DFT results

According to r2SCANh, RbBa2Ta3O10 (space group P4/mmm) has an enthalpy of formation of -3.2 eV per atom. According to RPBE, hexagonal Ni3InGe2 (space group P6/mmm, No. 191) (compare: mixture) has a RPBE equilibrium volume of 15.67 Å3/atom and a RPBE formation energy of -0.252 eV per atom.